Crystal; Symmetry; Functional; Remark; Excess enthalpy over a mechanical mixture of Cmmm Mo3Pt5 and Cmmm Ta3Pt5 [meV/atom]
orthorhombic Mo5Pt10Ta; Immm, orthorhombic; r2SCAN+rVV10+SOC; doubtful: it includes the strain energy of another functional's geometry; 27.03